DFT results

OH-terminated α-cristobalite SiO₂(101) with 4.9 single Si-OH groups per nm², band of the C-C stretch of CH bonded to two C and Hf (mixed with the bend of CH bonded to two C and Hf; C-C stretch of CH3 bonded to C; the 3rd highest in wavenumber of 3 such; 2 modes per cell) at the reacting site after the step O-H* + Hf(MeCp)2Me(OMe) → O-Hf(MeCp)2Me* + MeOH, A_cell = 1.6 nm² / DFT-PBEsol (remark: the product may have lower forms) / mean length of the stretching bonds: 1.417 Å